DFT results

With HSE, we obtain for Ba₄CuNb₃O₁₂ (Im3̄m, No. 229) a calculated band gap of 1.24 eV.

Calculations on Sc₆P₂Te₃Se (C2/m, No. 12) with r²SCAN yield an occupation n_5p per Te atom of 4.7, an occupied Te 5p band center relative to the Fermi level of -3.97 eV, an occupation n_4p per Se atom of 4.8 and an occupied Se 4p band center relative to the Fermi level of -5.12 eV.

With r²SCAN+rVV10, we obtain for Mg4Se3S (R3m) an in-plane electron effective mass m*ab of 0.24 mₑ and an electron effective mass me* along the c direction of 0.23 mₑ.

Calculations on CrFe2Rh9 (P4/mmm) with r²SCAN yield a spontaneous magnetization of 0.48 T and a degree of spin polarisation at the Fermi energy of -22 %.

Calculations on YTe₂S (Cmcm, No. 63) with r²SCAN+rVV10 yield an occupation n_4d per Y atom of 1.8, an occupation n_5s per Te atom of 1.9, an occupied Te 5s band center relative to the Fermi level of -11.62 eV, an occupation n_5p per Te atom of 4.1, an occupied Te 5p band center relative to the Fermi level of -3.50 eV and an occupation n_3p per S atom of 4.8.

With r²SCAN, we obtain for Tl2PbCu(NO2)6 (Fmmm) a magnetic moment per atom of 0.05 μB per atom.

Calculations on La₂TaPt₃Si₄ (P4̄m2, No. 115) with r²SCAN yield an interband ε2 averaged over 800–2500 nm of 25.

Calculations on V₃WMn₄ (Pmmm, No. 47) with r²SCAN yield a spontaneous magnetization of 0.21 T and a degree of spin polarisation at the Fermi energy of 21 %.

With r²SCAN, we obtain for Ag₂CdPdF₆ (C2/m, No. 12) an average Bader volume per Ag atom of 18.8 Å³, an average Bader volume per Cd atom of 14.5 Å³, an average Bader volume per Pd atom of 16.0 Å³ and an average Bader volume per F atom of 12.7 Å³.

Calculations on FeV(PO₄)₂F₂ (P1̄, No. 2) with r²SCAN+U yield a ΔE to next VB (same spin) of 0.17 eV.

Calculations on ZnPbP₁₄ (Pnma, No. 62) with r²SCAN yield an electron effective mass along b of 0.55 mₑ, an electron effective mass me* along the c direction of 1.4 mₑ and an electron effective mass along a of 3.2 mₑ.

Calculations on RhPtSn₄ (P4/mmm, No. 123) with r²SCAN yield a bulk modulus B of 110 GPa.

Calculations on L12 YPt3 (Pm-3m) with r²SCAN yield a shear modulus μ of 75.7 GPa, a Young's modulus of 200 GPa, a Poisson coefficient of 0.32, a calculated density of 16.3 g/cc, a K of 186 GPa and a universal elastic anisotropy (AU) of 0.27.

Calculations on ZrTaAl2 (Pnma) with r²SCAN yield a C11 of 189 GPa, a C12 of 93.4 GPa, a C13 of 89.2 GPa, a C22 of 183 GPa, a C23 of 110 GPa and a C33 of 204 GPa.

Calculations on CaFe₅O₇ (Cmcm, No. 63) with r²SCAN+U yield a shear modulus μ of 63.6 GPa, a Young's modulus of 168 GPa, a Poisson coefficient of 0.32, a calculated density of 5.13 g/cc, a K of 156 GPa and a universal elastic anisotropy (AU) of 0.16.

Calculations on BaAu₂SiS₄ (I222, No. 23) with r²SCAN+rVV10 yield an average Bader volume per Ba atom of 27.6 Å³, an average Bader volume per Au atom of 25.5 Å³, an average Bader volume per Si atom of 5.9 Å³ and an average Bader volume per S atom of 26.8 Å³.

Calculations on Ba₃TaN₃Cl₂ (P6₃cm, No. 185) with HSE yield a calculated band gap of 2.96 eV.

Calculations on Cu₃Au₄Ga (Pmma, No. 51) with r²SCAN yield an occupation n_3d per Cu atom of 9.8, an occupied Cu 3d band center relative to the Fermi level of -2.59 eV, an occupation n_5d per Au atom of 9.7, an occupied Au 5d band center relative to the Fermi level of -5.03 eV, an occupation n_4s per Ga atom of 1.4 and an occupied Ga 4s band center relative to the Fermi level of -7.23 eV.

Calculations on Mg(HF)₂(AsF₆)₂ (P1̄, No. 2) with r²SCAN+rVV10 yield an E_above_hull of 7 meV atom⁻¹, a cohesive energy of 3.74 eV atom⁻¹ and a calculated density of 3.28 g/cc.

With r²SCAN, we obtain for Sr₄Au (Pm3̄m, No. 221) a Drude plasma energy ħΩ_p of 2.89 eV, a Fermi-surface rms average of vF of 4.60 ×10⁵ m/s and a figure of merit ρ0λ of 30.5 ×10⁻¹⁶ Ω m².

Calculations on Mg₅Ag₄Zn (P4/mmm, No. 123) with r²SCAN yield a 450 nm reflectance of 83 %, a 550 nm reflectance of 81 %, a 633 nm reflectance of 79 % and a 650 nm reflectance of 81 %.

With r²SCAN+rVV10 shifted to the HSE06 gap, we obtain for K₃SrCd₂Cl₉ (P3̄m1, No. 164) a n(0) of 1.66, a clamped-ion dielectric permittivity ε(∞) of 2.74, a refractive index at a wavelength of 589 nm of 1.68, a birefringence in the long-wavelength limit of 0.006, a double refraction for 589 nm light of 0.006 and an Abbe value of 38.

Calculations on CaAg₂TiS₄ (I4̄2m, No. 121) with r²SCAN yield a ΔEf of -1.16 eV atom⁻¹.

With r²SCAN, we obtain for V₅MoRu₄ (P4/mmm, No. 123) a 450 nm reflectance of 63 %, a 550 nm reflectance of 60 %, a 633 nm reflectance of 61 % and a 650 nm reflectance of 61 %.

With r²SCAN, we obtain for Fe₄Rh₂GaSi (P4̄m2, No. 115) a mean net atomic charge of Fe from Bader analysis of 0.30 e, a mean net atomic charge of Rh from Bader analysis of -0.91 e, a mean net atomic charge of Ga from Bader analysis of 0.30 e and a mean net atomic charge of Si from Bader analysis of 0.32 e.

With r²SCAN, we obtain for Sc₂CBr₂ (P3̄m1, No. 164) an electronic band gap at the r2SCAN level without SOC of 0.98 eV.

With r²SCAN, we obtain for Y₃NbAl₈ (R3m, No. 160) a shortest Al–Al distance of 2.66 Å, a nearest-neighbour Y–Al distance of 3.10 Å and a nearest-neighbour Nb–Al distance of 3.13 Å.

With r²SCAN, we obtain for MgPtAs (F4̄3m, No. 216) a real part of the relative permittivity at 633 nm of -1.9 and an imaginary dielectric function ε2(633 nm) of 7.5.

With r²SCAN shifted to the HSE06 gap, we obtain for BaGa₂Ge₂O₈ (P2₁/c, No. 14) a lowest photon energy with direct absorption coefficient α_dir ≥ 1 μm⁻¹ of 5.63 eV, a calculated absorption onset relative to the band gap of 0.31 eV, a lowest photon energy with direct absorption coefficient α_dir ≥ 10 μm⁻¹ of 6.14 eV, an absorption coefficient at 589 nm from direct transitions of 0.00 per μm and a η_max of an ideal 0.5 μm thick solar cell (direct transitions only) of 0.0 %.

With r²SCAN, we obtain for ZnIn₁₄Ga (Cmmm, No. 65) an EFG Vzz (Zn) of 1.30 ×10²¹ V/m², a quadrupole asymmetry parameter for zinc of 0.06, a magnitude of the Zn quadrupole coupling constant of 3.82 MHz, a max. NQR freq. (Zn) of 1.15 MHz, an EFG Vzz (Ga) of 1.39 ×10²¹ V/m² and a quadrupole asymmetry parameter for gallium of 0.16.

With r²SCAN, we obtain for LaY₂Mg₃Ir₃ (Amm2, No. 38) a density of states at the Fermi energy including spin-orbit interaction of 0.53 per eV per atom and an atomization energy per atom with SOC of 4.69 eV atom⁻¹.

Calculations on Cs₄CaHg₃F₁₂ (Im3̄m, No. 229) with r²SCAN yield an E_above_hull of 0.0 meV atom⁻¹, a cohesive energy of 3.42 eV atom⁻¹, a calculated density of 6.10 g/cc and an E_form (SOC) of -2.578 eV atom⁻¹.